a-HfO2 with an areal fluorine density of 6.7×10¹⁴ cm⁻², reaction Hf* + 4 F* + 3 HNMe2(g) → Hf vacancy + HfF(NMe2)3(g) + 3 HF(g) at a top Hf atom (originally bonded to 5 F and 1 O), A = 1.19 nm² per surface cell / ωB97M-V//r2SCAN+rVV10 (remark: r2SCAN+rVV10 missed its lab check on which materials etch; one patch of a glass that a learned potential made; the surface is metastable, as it has a lower form) / energy change of the overall reaction per etched atom: 7.92 eV